Calculations on molecular H$_{2}$ at an interstitial site in a-In-Ga-O (In:Ga atomic ratio 1:2) (mean of void-adjacent sites) with r2SCAN + transition-state theory (remark: a learned potential made the glass; not checked against measurements) yield a log10 of the lowest-energy-barrier H$_{2}$ hop rate per second at 100 °C (charge 0) of -2.1, a log10 of the lowest-energy-barrier H$_{2}$ hop rate per second at 250 °C (charge 0) of 2.0 and a log10 of the lowest-energy-barrier H$_{2}$ hop rate per second at 400 °C (charge 0) of 4.3.

Calculations on CF$_{2}$ adsorbed on α-cristobalite SiO$_{2}$(101) with a mixed termination of 2.4 trimethylsiloxy and 2.4 OH nm⁻² (not dissociated, surface concentration 0.61E14 cm-2) with r2SCAN+rVV10 (remark: one of several forms of this termination; at best metastable, as a reacted form is lower in r2SCAN+rVV10) yield a minimum non-bonding separation of adsorbate C from surface H of 2.05 Å and a largest change in C–F bond distance upon adsorption of -0.015 Å.

With r2SCAN + SOC, we obtain for hexagonal rhenium diboride (remark: not checked against measurements) a resistivity–mean free path product for transport along a, constant-λ approximation of 17.7 ×10⁻¹⁶ Ω m², a resistivity–mean free path product for transport along c, constant-λ approximation of 6.34 ×10⁻¹⁶ Ω m² and a direction-averaged ρ₀λ product (constant mean free path approximation) of 11.1 ×10⁻¹⁶ Ω m².

With PBEsol ΔSCF on r2SCAN+rVV10 geometries, we obtain for a surface O atom (bonded to 4 Mg, and to Zr of the adsorbate; 0.5 Å above the adsorbate-free surface's top heavy atom) beside intact adsorbed ZrCl4 on bare (100) face of MgO (adsorbed at an areal density of 0.71/nm²) (remark: its lab check passed, but had no case like this; a bond of the surface opens) a binding energy E$_{b}$ of the oxygen 1s level with respect to the vacuum level of the surface without adsorbates (calibrated to one measured line) of 535.78 eV and a XPS chemical shift of O 1s from the substrate component of 1.74 eV.

Calculations on a boron-for-silicon substitution adjacent to an oxygen interstitial defect in 4H-silicon carbide (4H polytype, charge 0, spin 1/2, on the hexagonal site of Si, about C1 symmetry, nucleus: C with 3 Si at 1.82 to 1.86 Å, with the most spin) with r2SCAN on HSE06 geometries yield a spin density integrated over the atom's Voronoi cell of 0.678 electrons.

With transition-state theory on optB88-vdW//r2SCAN+rVV10, we obtain for the reaction Ru(tmm)(CO)3 → Ru(tmm)(CO)2* + CO* (Ru(tmm)(CO)3 = tricarbonyl(trimethylenemethane)ruthenium) on bare (100) face of TiN (surface cell area 1.16 nm², p = 10 Pa) (remark: r2SCAN+rVV10 missed its lab check on sticking probabilities) an Arrhenius activation energy of the reaction from the adsorbed state at 250 °C of 0.66 eV, a log10 of the rate constant from the adsorbed state in s⁻¹ at 250 °C of 6.7, a common logarithm of the rate coefficient for the reverse process (per second) at 250 °C of 3.8 and a log10 of the forward turnover frequency in s⁻¹ at 250 °C, neglecting the reverse reaction of 3.1.

Calculations on missing O atom with N added, near the boundary of amorphous Al$_{2}$O$_{3}$ on amorphous InGaZnO$_{4}$ (z = 1.5 Å into amorphous InGaZnO$_{4}$, with z = 0 at interface 1) with r2SCAN (remark: one site in one model; the glass itself may hold the carrier; a nearby site is lower; a lower state of another sort isn't counted; the same calculation in HSE06 missed its lab check) yield an ε(+3/+2) − E$_{VBM}$, a-InGaZnO$_{4}$ of 0.58 eV.

With ωB97M-V//ωB97X-D3(BJ), we obtain for the gas-phase dissociation SOF3⁻ → SF3 + O⁻ (remark: not checked against measurements) a 0 K dissociation energy of 6.83 eV.

Calculations on AsHBr2⁻(g) → AsBr2⁻(g) + H(g) with ωB97M-V//ωB97X-D3(BJ) (remark: not checked against measurements; a ground state's spin is unsure) yield a 0 K dissociation energy of 2.73 eV.

Calculations on the aqueous conversion of [Ba(NH3)(OH)(H2O)6]⁺ (distorted square antiprismatic, singlet) to [Ba(NH3)(OH)(H2O)5]⁺ (capped octahedral, singlet) (balancing H2O in the liquid state) with ωB97M-V/SMD//B3LYP-D4 with no outer waters (remark: not checked against measurements) yield a standard free energy change ΔG° at 25 °C of 7.9 kJ/mol.

Calculations on Si dangling bond with two Si and one O back bonds near the interface of Si(001) with a HfO$_{2}$/SiO$_{2}$ stack (0.5 Å into the Si from interface 4, the lower (001) face of Si against SiO2, total charge 0, reaction: Si-H + H2O → Si-OH + H2) with HSE06 (remark: one path at one site in one model; the products have a lower arrangement; not checked against measurements) yield a reverse barrier of 1.40 eV.

With rev-vdW-DF2 with HSE06 band edges, we obtain for a titanium interstitial defect in rhombohedral germanium telluride (chemical potentials referenced to the elemental phases) (remark: a lower state may be missing; not checked against measurements) a formation energy with the Fermi level at midgap of 0.65 eV and a lowest-formation-energy charge state at midgap of 1 e.

Calculations on the reactant complex of the gas-phase abstraction InF3 + SiCl3 → InF2 + SiCl3F (doublet) with PBE0-D3(BJ)//ωB97X-D3(BJ) (remark: not checked against measurements) yield a H − H(separated reactants) at 298 K of -38.1 kJ/mol.

Calculations on Ce-doped monoclinic ZrO$_{2}$ (P21/c) with 6.25% of cation sites substituted (lattice-matched to the polar phase's (001) plane under -2% biaxial strain, own minimum-energy orientation, cation disorder from a single Zr$_{30}$Ce$_{2}$O$_{64}$ SQS) with r2SCAN+rVV10 (remark: not checked against measurements) yield an energy referenced to the polar Pca21 film of -10.8 meV per formula unit.

With r2SCAN, we obtain for a calcium-for-hafnium substitution adjacent to a nitrogen-for-oxygen substitution in monoclinic hafnium oxide in P2$_{1}$/c (charge +1, at a 3-fold site of O, C1 symmetry, local vibrational mode: the only one, mainly a stretch of O-N) (remark: its lab check passed, but had no case like this) a Δω$_{harm}$ (¹⁴N → ¹⁵N at the defect N) of -25.4 cm⁻¹ and a ¹⁶O → ¹⁸O isotope shift of the harmonic frequency for an O atom 1.27 Å from the defect N atom of -34.5 cm⁻¹.

With PBEsol on rescaled r2SCAN geometries, we obtain for Cl trapped at a vacancy of Al in ScAl in Pm-3m (remark: not checked against measurements) a log10 of the vacancy-to-host-atom ratio at which half of the chlorine is trapped at 100 °C of -28.9, a log10 of the vacancy-to-host-atom ratio at which half of the chlorine is trapped at 400 °C of -16.4 and a log10 of the vacancy-to-host-atom ratio at which half of the chlorine is trapped at 800 °C of -10.6.

With PBEsol, we obtain for the band of the C-C stretch of CH3 bonded to C (mixed with the rock of CH3 bonded to C; the lower in wavenumber of 2 such; one mode per cell) at the reacting site after the step Hf(NEtMe)4 → Hf(NEtMe)3* + NEtMe* on bare β-Si3N4(0001) (1.5 nm² cell) (remark: not checked against measurements; the product may have lower forms) an integrated IR absorption intensity per cell, polarised along the surface normal of 7.7 km/mol.

Calculations on a freestanding anatase (I41/amd) TiO$_{2}$ (100) slab with 8 cation layers (+2% in-plane biaxial strain, unpassivated) with r2SCAN+rVV10 (remark: not checked against measurements) yield an average bond length of 2-fold coordinated surface O of 1.84 Å, an average q$_{Bader}$ of surface O bound to 2 cations of -1.03 e, an average bond length of 3-fold coordinated surface O of 2.01 Å and an average q$_{Bader}$ of surface O bound to 3 cations of -1.25 e.

Calculations on an O atom (bonded to 1 In and 2 Ga; 3.35 Å from the defect) at interstitial H (charge -1; as a hydroxyl; nearest metals Ga at 2.6 Å, In at 2.7 Å, In at 2.8 Å, In at 2.9 Å and Zn at 2.9 Å) in amorphous oxide with a metal composition of In:Ga:Zn = 1:4:1 with r2SCAN (remark: such values missed their lab check; a learned potential made the glass; metals trap two of the electrons, and in HSE06 such forms are almost never as stable as charge +1; includes a lasting rearrangement of the glass) yield a ¹⁷O quadrupolar coupling constant C_Q of 4.80 MHz and an EFG asymmetry parameter η of 0.36.

With RPBE//rev-vdW-DF2, we obtain for the decomposition of C$_{2}$H$_{5}$* to C$_{2}$H$_{4}$* + H* over Al/Ni-terminated NiAl(110) in the presence of coadsorbed CN (4.3 nm⁻²) (supercell area of 0.94 nm²) (remark: not checked against measurements; the search may have missed a lower arrangement of the layer) an energy change of the surface reaction, each species adsorbed on its own of 0.34 eV.

Calculations on the gas-phase dissociative ionization e⁻ + Si2H5(NiPr2) → SiH3SiH2N(CH(CH3)2)CHCH3 + CH3⁺ + 2 e⁻ (parent molecule: (diisopropylamino)disilane) with B2GP-PLYP-D3(BJ)//ωB97X-D3(BJ) (remark: not checked against measurements) yield a thermochemical onset at 0 K of 13.06 eV.

With r2SCAN+rVV10, we obtain for the etch step (*Si)3SiF + CF3(g) → (*Si)2SiF(CF3) + *Si• (CF3• breaking the Si-Si back bond) on mono-F-terminated Si(111), one F per top-layer Si (1.15 nm² supercell) (remark: not checked against measurements) a binding energy of the reactant on the surface before reaction (negative if bound) of -0.19 eV and a minimum ΔE$_{rxn}$ over the sites sampled (separated reactants → product) of -0.20 eV.

With PBEsol on r2SCAN geometries, we obtain for an Zn atom inserted into amorphous LaAlO$_{3}$ (averaged over cells with only the lowest-energy site of each counted) (remark: not checked against measurements; a learned potential made the glass) a transition level ε(0/2+) measured from the VBM of 2.64 eV.

Calculations on loss of one H atom from adsorbed CH$_{3}$O to the surface, forming HCHO* and H*, on Si-terminated TaSi$_{2}$(10-12) with harmonic transition-state theory on rev-vdW-DF2 (remark: this method missed its lab check on barriers; the surface itself rearranges) yield a log10 of the backward rate constant in site⁻¹ s⁻¹ at 300 °C and unit coverages of 2.1.

With r2SCAN with half a core hole, we obtain for an O atom (neighbours Ga at 1.84 Å (which has 4 O), Ga at 1.85 Å (4 O), Zn at 1.99 Å (4 O)) in amorphous oxide with a metal composition of In:Ga:Zn = 1:2:1 (no defects, quench #1, broadening = 1 eV, energy calibrated to expt. ZnO peak) (remark: not checked against measurements; a learned potential made the glass) an O K-edge absorption intensity at the top of peak 1 of 2 (as a cross section) of 1.34 Mb and an O K-edge absorption cross section at the 2nd of 2 peaks of 0.49 Mb.

Calculations on ruthenium interstitial migration in α-alumina (path: the lowest for long-range travel within one plane, charge +1) with PBEsol (remark: a rival form or path lies close; the supercell may bias an open shell's anisotropy; not checked against measurements) yield a lowest principal value of the elastic dipole difference, saddle point minus orientation-averaged ground state (positive = expansive) of -1.8 eV, a second-largest eigenvalue of the migration dipole tensor P$_{sad}$ − ⟨P$_{gs}$⟩, ground state averaged over its orientations, positive sign for dilation of 5.5 eV and a largest principal value of the saddle-point elastic dipole tensor relative to the orientationally averaged ground-state dipole tensor (positive for lattice expansion) of 11.9 eV.

With r2SCAN, we obtain for Sn interstitial in hydrogenated amorphous silicon nitride (a-SiN:H, 20 at.% H) (charge state q = +1, lowest-energy site per supercell, averaged over supercells) (remark: this method missed its lab check; the glass is a bond-switching model; the guest binds to a flaw of the glass in some cells) a shortest Sn–X distance (X = any atom) of 2.30 Å.

Calculations on missing O atom with 2 F atoms added, near the boundary of amorphous SiO$_{2}$ on amorphous InGaZnO$_{4}$ (z = 0.8 Å into amorphous InGaZnO$_{4}$, with z = 0 at interface 1) with HISS (remark: one site in one model; not checked against measurements) yield an energy required to remove 2 F as free atoms, with the charge staying at 0 of 10.68 eV.

With B3LYP-D4/C-PCM, we obtain for the aqueous cleavage of the Ge-O bond of GeH2(GeH3)-OH (a cluster model of germanium) by F⁻ (plus 3 explicit H2O, etchant conc. 1 M, proceeding associatively) (remark: this method missed its lab check; rough, as its top isn't a saddle) a Gibbs free energy rise ΔG (25 °C, between the two barrier-defining points of ωB97M-V) of 79.6 kJ/mol.

With r2SCAN, we obtain for a silicon-on-molybdenum antisite defect in trimolybdenum silicide in Pm-3n a relaxation volume in a 216-site supercell of -1.4 Å3, a separation between the defect atom and its nearest Mo neighbour of 2.36 Å, a distance of the Si defect atom from the centre of its site of 0.10 Å and a Bader charge of the Si defect atom of 0.06 e.

Calculations on a pair of O atoms occupying interstitial sites in cobalt in Fm-3m (separated by 3.66 Å, 1 host atom adjacent to both, 6 Co around each O, 108-site supercell) with r2SCAN yield an excess relaxation volume of the pair over the two separated defects combined of -0.2 Å3, a largest shift in position of any host atom of 0.24 Å, a Bader charge on O of -1.15 e and a minimum O-Co distance of 1.83 Å.

Calculations on a Cl atom (in Cl3Si; bonded to Si, and to Al of the surface) of reacted SiCl4 (split into Cl3Si (on Al and N) and Cl (on Al)) on bare (10-10) face of AlN (adsorbed at an areal density of 1.08/nm²) with PBEsol ΔSCF on r2SCAN+rVV10 geometries (remark: its lab check passed, but had no case like this; other products may be lower) yield a binding energy E$_{b}$ of the chlorine 2p3/2 level with respect to the vacuum level of the surface without adsorbates (calibrated to one measured line) of 205.44 eV.